Computed values

Formula & Symmetry & Theory & Result \\
\hline
CaMgHf2O6 & R-3 & DFT-r2SCAN & magnetization M 0.00 μB/atom \\
LiPd2GaSe4 & P4/nmm & DFT-r2SCAN & formation enthalpy -0.62 eV/atom \\